## Fe2Sr3Ge3O12 in Ia-3d
r2SCAN+U results
modulus of elasticity in shear: 71.9 GPa
Young modulus: 183 GPa
Poisson ratio: 0.28
density: 5.16 g/cm³
B: 136 GPa
AU: 0.05

## ordered YIn1.5Ga1.5 in Pmmm
r2SCAN results
Ga 4s electron count per atom (filled states): 1.2
barycentre of the filled part of the Ga 4s band referenced to the Fermi energy: -5.92 eV
Ga 4p electron count per atom (filled states): 2.0
barycentre of the filled part of the Ga 4p band referenced to the Fermi energy: -2.97 eV